First-principles data

| crystal | symmetry | method | bulk modulus [GPa] | lab value |
|---|---|---|---|---|
| cubic HgTe | No. 216 | PET-MAD-S 1.6 (machine-learned potential) | 37 | bulk modulus = 47.59 GPa |